Calculated properties

| Crystal | System | Theory | Remark | Result |
|---|---|---|---|---|
| reaction Ni(CH2CHCH2)(Cp)* → Ni(Cp)* + CH2CHCH2* on Al/Ni-terminated NiAl(110) precovered with 2.1 CH3CH(CH2)CH3 per nm² | simulation cell of 0.94 nm² in the surface plane | harmonic transition-state theory on RPBE//rev-vdW-DF2 | the path may rise further; only an estimate, as no saddle converged; may be too fast, as any rise to the separated fragments isn't counted; the reactant is unbound in this method, so this means little | log10 of the forward rate constant in s⁻¹ at 200 °C -0.7; log10 of the forward rate constant in s⁻¹ at 300 °C 1.5; log10 of the forward rate constant in s⁻¹ at 400 °C 3.1 |
| the reaction MoO2Br2* + Al* → MoO2Br* + AlBr* on Mo(321) precovered with 5.4 Al per nm² | 1.11 nm² cell | optB88-vdW//rev-vdW-DF2 | the same calculation in rev-vdW-DF2 missed its lab check on clean surfaces' barriers; it may split as it lands | activation energy relative to the separately adsorbed reactants 0.30 eV |